{"compound": "Y3Cu4Si4", "space_group": "Immm", "method": "r2SCAN meta-GGA", "a-axis plasma energy [eV]": 3.9, "plasma frequency along the b axis [eV]": 3.0, "ω_p (E ∥ c) [eV]": 2.4}
{"compound": "Ti3GeN", "space_group": "Cmcm", "method": "r2SCAN meta-GGA", "a-axis plasma energy [eV]": 4.5, "plasma frequency along the b axis [eV]": 2.2, "ω_p (E ∥ c) [eV]": 2.6}
{"compound": "SrPtIn6", "space_group": "P4/mmm", "method": "PBEsol+SOC", "free-carrier plasma frequency [eV]": 4.7, "root mean square electron velocity on the Fermi surface [×10⁶ m/s]": 0.83, "N(E_F) for both spins [per eV per atom]": 0.31, "electron–phonon coupling constant λ": 0.39, "transport EPC parameter": 0.38, "energy below which phonons contribute 50% of the transport coupling constant λ_tr [meV]": 8.3}
{"compound": "Mo3B", "space_group": "Cmcm", "method": "r2SCAN meta-GGA", "free-carrier plasma frequency [eV]": 4.4, "root mean square electron velocity on the Fermi surface [×10⁶ m/s]": 0.39, "logarithmic moment ω_ln of the Eliashberg function [meV]": 19, "Allen–Dynes root-mean-square phonon frequency ω_2 [meV]": 24, "λ⟨(ħω)²⟩ [meV²]": 480, "energy below which phonons contribute 50% of the EPC constant λ [meV]": 19}
{"compound": "Hf5ZnSb3", "space_group": "P63/mcm", "method": "PBEsol+SOC", "free-carrier plasma frequency [eV]": 2.2, "root mean square electron velocity on the Fermi surface [×10⁶ m/s]": 0.30, "logarithmic moment ω_ln of the Eliashberg function [meV]": 12, "Allen–Dynes root-mean-square phonon frequency ω_2 [meV]": 14, "λ⟨(ħω)²⟩ [meV²]": 55, "energy below which phonons contribute 50% of the EPC constant λ [meV]": 12}
{"compound": "SmCuSb2", "space_group": "P4/nmm", "method": "r2SCAN meta-GGA", "a-axis plasma energy [eV]": 6.0, "ω_p (E ∥ c) [eV]": 2.0}
{"compound": "LiCaPb", "space_group": "P-6m2", "method": "PBEsol+SOC", "free-carrier plasma frequency [eV]": 2.1, "root mean square electron velocity on the Fermi surface [×10⁶ m/s]": 0.37, "logarithmic moment ω_ln of the Eliashberg function [meV]": 11, "Allen–Dynes root-mean-square phonon frequency ω_2 [meV]": 17, "λ⟨(ħω)²⟩ [meV²]": 83, "energy below which phonons contribute 50% of the EPC constant λ [meV]": 8.7}
{"compound": "YCuSi", "space_group": "P63/mmc", "method": "r2SCAN meta-GGA", "a-axis plasma energy [eV]": 3.2, "ω_p (E ∥ c) [eV]": 2.0}